Simulation summary

Within r2SCAN meta-GGA, AgF6Sn [P-1] is found to have a magnetization M of 0.00 μB per atom.